Simulation summary

amorphous Zr91Y9 oxide was studied in r2SCAN+rVV10 (remark: a learned potential made the glass), where its harmonic heat capacity (500 K) equals 0.541 J/(g K) and its harmonic heat capacity (600 K) equals 0.558 J/(g K).
glassy Si₀.₄₅₆N₀.₅₄₄:H (7.7 at.% H, density 2.9 g/cm³) was studied in r2SCAN+rVV10 (remark: a learned potential made the glass), where its harmonic heat capacity (100 K) equals 0.164 J/(g K), its harmonic heat capacity (150 K) equals 0.321 J/(g K), its harmonic heat capacity (200 K) equals 0.471 J/(g K), its harmonic heat capacity (250 K) equals 0.604 J/(g K), its harmonic heat capacity (300 K) equals 0.717 J/(g K) and its harmonic heat capacity (400 K) equals 0.886 J/(g K).
glassy Na₁₆.₇O₅₈.₃Si₂₅ was studied in r2SCAN+rVV10 (remark: a learned potential made the glass), where its harmonic heat capacity (100 K) equals 0.349 J/(g K), its harmonic heat capacity (150 K) equals 0.511 J/(g K), its harmonic heat capacity (200 K) equals 0.636 J/(g K), its harmonic heat capacity (250 K) equals 0.735 J/(g K), its harmonic heat capacity (300 K) equals 0.816 J/(g K) and its harmonic heat capacity (400 K) equals 0.936 J/(g K).
Within r2SCAN+rVV10, glassy Ga-Si-W-O (cation ratio Ga:Si:W = 50:30:20) (remark: a learned potential made the glass) is found to have a harmonic heat capacity (100 K) of 0.196 J/(g K), a harmonic heat capacity (150 K) of 0.286 J/(g K), a harmonic heat capacity (200 K) of 0.355 J/(g K), a harmonic heat capacity (250 K) of 0.410 J/(g K), a harmonic heat capacity (300 K) of 0.454 J/(g K) and a harmonic heat capacity (400 K) of 0.517 J/(g K).
Within r2SCAN+rVV10, glassy C:H (20 at.% H, density 2.310 g/cm³) (remark: a learned potential made the glass) is found to have a harmonic heat capacity (100 K) of 0.122 J/(g K), a harmonic heat capacity (150 K) of 0.268 J/(g K), a harmonic heat capacity (200 K) of 0.438 J/(g K), a harmonic heat capacity (250 K) of 0.618 J/(g K), a harmonic heat capacity (300 K) of 0.796 J/(g K) and a harmonic heat capacity (400 K) of 1.12 J/(g K).
glassy Si₂₄.₃Sr₉.₉La₇O₃₈.₉N₂₀ was studied in r2SCAN+rVV10 (remark: a learned potential made the glass), where its harmonic heat capacity (500 K) equals 0.608 J/(g K) and its harmonic heat capacity (600 K) equals 0.639 J/(g K).
Within r2SCAN+rVV10, glassy Si-Al-O (cation ratio Si:Al = 57:43) (remark: a learned potential made the glass) is found to have a harmonic heat capacity (100 K) of 0.259 J/(g K), a harmonic heat capacity (150 K) of 0.417 J/(g K), a harmonic heat capacity (200 K) of 0.552 J/(g K), a harmonic heat capacity (250 K) of 0.665 J/(g K), a harmonic heat capacity (300 K) of 0.758 J/(g K) and a harmonic heat capacity (400 K) of 0.896 J/(g K).
Within r2SCAN+rVV10, glassy antimony-tellurium-selenium (33 at.% Sb, 31 at.% Te and 36 at.% Se) (remark: a learned potential made the glass) is found to have a harmonic heat capacity (100 K) of 0.186 J/(g K), a harmonic heat capacity (150 K) of 0.208 J/(g K), a harmonic heat capacity (200 K) of 0.217 J/(g K), a harmonic heat capacity (250 K) of 0.222 J/(g K), a harmonic heat capacity (300 K) of 0.224 J/(g K) and a harmonic heat capacity (400 K) of 0.227 J/(g K).
Within r²SCAN, melt-quenched amorphous iron-gallium-boron (62 at.% Fe, 17 at.% Ga and 21 at.% B) (remark: a learned potential made the glass) is found to have a harmonic heat capacity (500 K) of 0.482 J/(g K) and a harmonic heat capacity (600 K) of 0.490 J/(g K).
Within r2SCAN+rVV10, glassy germanium-silicon-selenium (50 at.% Ge, 8 at.% Si and 42 at.% Se) (remark: a learned potential made the glass) is found to have a harmonic heat capacity (500 K) of 0.339 J/(g K) and a harmonic heat capacity (600 K) of 0.342 J/(g K).
melt-quenched amorphous iron-silicon-boron (79 at.% Fe, 9 at.% Si and 12 at.% B) was studied in r²SCAN (remark: a learned potential made the glass), where its harmonic heat capacity (100 K) equals 0.236 J/(g K), its harmonic heat capacity (150 K) equals 0.338 J/(g K), its harmonic heat capacity (200 K) equals 0.397 J/(g K), its harmonic heat capacity (250 K) equals 0.433 J/(g K), its harmonic heat capacity (300 K) equals 0.455 J/(g K) and its harmonic heat capacity (400 K) equals 0.481 J/(g K).
Within r2SCAN+rVV10, glassy Si₀.₈₃₈C₀.₀₇₅N₀.₀₈₈:H (20 at.% H, density 2.205 g/cm³) (remark: a learned potential made the glass; the alloy has partly unmixed) is found to have a harmonic heat capacity (500 K) of 0.964 J/(g K) and a harmonic heat capacity (600 K) of 1.01 J/(g K).
Within r2SCAN+rVV10, glassy In-Al-Si-O (cation ratio In:Al:Si = 59:33:8) (remark: a learned potential made the glass) is found to have a harmonic heat capacity (100 K) of 0.179 J/(g K), a harmonic heat capacity (150 K) of 0.270 J/(g K), a harmonic heat capacity (200 K) of 0.344 J/(g K), a harmonic heat capacity (250 K) of 0.401 J/(g K), a harmonic heat capacity (300 K) of 0.444 J/(g K) and a harmonic heat capacity (400 K) of 0.501 J/(g K).
Within r2SCAN+rVV10, amorphous Bi35Al19Te46 oxide (remark: a learned potential made the glass) is found to have a harmonic heat capacity (100 K) of 0.162 J/(g K), a harmonic heat capacity (150 K) of 0.220 J/(g K), a harmonic heat capacity (200 K) of 0.264 J/(g K), a harmonic heat capacity (250 K) of 0.297 J/(g K), a harmonic heat capacity (300 K) of 0.322 J/(g K) and a harmonic heat capacity (400 K) of 0.354 J/(g K).
amorphous Al50Si20Hf18La12 oxide was studied in r2SCAN+rVV10 (remark: a learned potential made the glass), where its harmonic heat capacity (100 K) equals 0.171 J/(g K), its harmonic heat capacity (150 K) equals 0.270 J/(g K), its harmonic heat capacity (200 K) equals 0.355 J/(g K), its harmonic heat capacity (250 K) equals 0.422 J/(g K), its harmonic heat capacity (300 K) equals 0.476 J/(g K) and its harmonic heat capacity (400 K) equals 0.550 J/(g K).
Within r2SCAN+rVV10, glassy Ta-Nb-Bi-O (cation ratio Ta:Nb:Bi = 56:30:14) (remark: a learned potential made the glass) is found to have a harmonic heat capacity (500 K) of 0.378 J/(g K) and a harmonic heat capacity (600 K) of 0.391 J/(g K).
glassy germanium-tellurium-selenium (5 at.% Ge, 45 at.% Te and 50 at.% Se) was studied in r2SCAN+rVV10 (remark: a learned potential made the glass), where its harmonic heat capacity (100 K) equals 0.195 J/(g K), its harmonic heat capacity (150 K) equals 0.219 J/(g K), its harmonic heat capacity (200 K) equals 0.231 J/(g K), its harmonic heat capacity (250 K) equals 0.236 J/(g K), its harmonic heat capacity (300 K) equals 0.240 J/(g K) and its harmonic heat capacity (400 K) equals 0.243 J/(g K).
melt-quenched amorphous Co₇Ga₂B was studied in r²SCAN (remark: a learned potential made the glass; some cells are partly ordered), where its harmonic heat capacity (100 K) equals 0.231 J/(g K), its harmonic heat capacity (150 K) equals 0.311 J/(g K), its harmonic heat capacity (200 K) equals 0.355 J/(g K), its harmonic heat capacity (250 K) equals 0.380 J/(g K), its harmonic heat capacity (300 K) equals 0.397 J/(g K) and its harmonic heat capacity (400 K) equals 0.415 J/(g K).
Within r2SCAN+rVV10, glassy SiB₁.₅ (density 2.282 g/cm³) (remark: a learned potential made the glass) is found to have a harmonic heat capacity (500 K) of 1.17 J/(g K) and a harmonic heat capacity (600 K) of 1.23 J/(g K).
Within r2SCAN+rVV10, glassy Si₀.₂B₀.₄₃₅N₀.₃₆₅:H (15 at.% H, density 2.636 g/cm³) (remark: a learned potential made the glass) is found to have a harmonic heat capacity (100 K) of 0.180 J/(g K), a harmonic heat capacity (150 K) of 0.356 J/(g K), a harmonic heat capacity (200 K) of 0.537 J/(g K), a harmonic heat capacity (250 K) of 0.706 J/(g K), a harmonic heat capacity (300 K) of 0.858 J/(g K) and a harmonic heat capacity (400 K) of 1.10 J/(g K).
Within r2SCAN+rVV10, glassy Si₂₉B₉.₄Mg₄.₃O₁₈.₉N₃₈.₄ (remark: a learned potential made the glass) is found to have a harmonic heat capacity (500 K) of 1.02 J/(g K) and a harmonic heat capacity (600 K) of 1.10 J/(g K).
glassy Zr-Ba-O (cation ratio Zr:Ba = 62:38) was studied in r2SCAN+rVV10 (remark: a learned potential made the glass), where its harmonic heat capacity (100 K) equals 0.184 J/(g K), its harmonic heat capacity (150 K) equals 0.262 J/(g K), its harmonic heat capacity (200 K) equals 0.320 J/(g K), its harmonic heat capacity (250 K) equals 0.361 J/(g K), its harmonic heat capacity (300 K) equals 0.389 J/(g K) and its harmonic heat capacity (400 K) equals 0.425 J/(g K).
Within r2SCAN+rVV10, amorphous Si25Se60Te15 (remark: a learned potential made the glass) is found to have a harmonic heat capacity (500 K) of 0.327 J/(g K) and a harmonic heat capacity (600 K) of 0.330 J/(g K).
Within r2SCAN+rVV10, glassy IGZO (Zn:In:Ga = 46:32:22) (remark: a learned potential made the glass) is found to have a harmonic heat capacity (100 K) of 0.201 J/(g K), a harmonic heat capacity (150 K) of 0.288 J/(g K), a harmonic heat capacity (200 K) of 0.354 J/(g K), a harmonic heat capacity (250 K) of 0.402 J/(g K), a harmonic heat capacity (300 K) of 0.436 J/(g K) and a harmonic heat capacity (400 K) of 0.479 J/(g K).